Simulation summary

1. Ca-Mg-Hg compound Ca6MgHg2 [#71], pair: Hg Mg: PET-MAD, in a cluster expansion on structures that the potential relaxed and DFT didn't (remark: or higher) temperature at which the structure becomes fully disordered in a cluster expansion trained on machine-learning potential energies 4000 K
2. copper manganese thorium oxide (Cu3Mn4ThO12) [#204], pair: Cu Mn: PET-OMATPES, in a cluster expansion on structures that the potential relaxed and DFT didn't (remark: or higher) temperature at which the structure becomes fully disordered in a cluster expansion trained on machine-learning potential energies 4000 K
3. platinum bismuth telluride (Pt5Bi4Te2) [#164], pair: Bi Te: PET-MAD, in a cluster expansion on structures that the potential relaxed and DFT didn't (remark: or higher) temperature at which the structure becomes fully disordered in a cluster expansion trained on machine-learning potential energies 4000 K